O vacancy decorated with 2 H atoms near the amorphous SiO2/amorphous InGaZnO4 interface, 2.2 Å into the a-InGaZnO4 from interface 1; HSE (remark: one site in one model; the passivant doesn't stay bonded at the defect; includes a wider rearrangement of the stack; an unsure charge correction; not checked against measurements); binding energy (positive if bound) relative to 2 separate atoms of interstitial H 6.0 Å into the amorphous InGaZnO4 (Fermi level at the CBM of amorphous InGaZnO4): 0.26 eV